DFT results

| crystal | case | theory | r_min(S–Au) measured from the solute [Å] | net Bader charge of the S solute [e] | Voronoi volume of the S solute [Å3] |
|---|---|---|---|---|---|
| S at the Au Σ11 (113) symmetric tilt GB with [1-10] tilt axis (fcc) | most stable site, one solute atom per 0.71 nm² | DFT-r2SCAN | 2.46 | -0.35 | 18.7 |